First-principles data

When substitutional chlorine (Cl_Si) in Si (charge 0, spin 1/2, about C1 symmetry, nucleus: Si with 4 Si at 2.35 to 2.36 Å, 6.82 Å from the atom with the most spin) is calculated with PBEsol on HSE06 geometries (remark: may be spin-contaminated), the atomic spin population (Voronoi partitioning) is 0.010 electrons.

We ran DFT-HSE06 on the strontium-fluorine pair (Sr_Hf–F_O) in polar orthorhombic HfO2 (Pca21) (charge 0, spin 1/2, on the O site with 3 Hf at a mean 2.10 Å, about C1 symmetry, nucleus: F with 2 Hf at 2.09 to 2.18 Å and 1 Sr at 2.44 Å, part of the defect, 3.4 Å from the atom with the most spin) (remark: this charge is never the stable one; the electron may be partly the host's own) and found that its atomic spin population (Voronoi partitioning) is 0.000 electrons.

We ran r2SCAN on HSE06 geometries on the oxygen-scandium pair (O_i–Sc_Si) in 4H-SiC (4H polytype, charge 0, spin 1/2, on the quasi-cubic site of Si, about Cs symmetry, nucleus: Si with 1 O at 1.66 Å and 3 C at 1.84 to 1.86 Å, 2.66 Å from the atom with the most spin) and found that its atomic spin population (Voronoi partitioning) is 0.014 electrons.

When W on Hf's site next to a vacancy of Zr in HfZrO4 (Pc) (polar orthorhombic phase, Hf and Zr in alternate (001) planes, charge -3, spin 1/2, about C1 symmetry, nucleus: Zr with 7 O at 2.04 to 2.25 Å, 3.47 Å from the atom with the most spin) is calculated with DD-PBE0 on HSE06 geometries, the atomic spin population (Voronoi partitioning) is 0.004 electrons.